Simulation summary

crystal	symmetry	case	theory	remark	result
MnFe₃	R3̄m	-	PET-OMat-S (machine-learned potential)	-	lowest Γ-point phonon frequency excluding acoustic modes (imaginary reported as negative) 153.1 cm-1
NbBi₆O₁₂	R3̄	-	DFT (r2SCAN)	-	lattice parameter a 10.30 Å; lattice constant c 9.464 Å; theoretical density 8.819 g/cm3; mean nearest-neighbour (NN) spacing 2.119 Å
MnCoGe	I4mm	-	DFT (r2SCAN)	doubtful: it relaxed to a cell whose proportions differ from the given one's by over 8%	lowest Γ-point phonon frequency excluding acoustic modes (imaginary reported as negative) 171.5 cm-1
UCuP₂	I4/mmm	biaxial ε_∥ = +3%, (001) plane	hybrid DFT (HSE06)	doubtful	mean atomic volume 17.5 Å³ per atom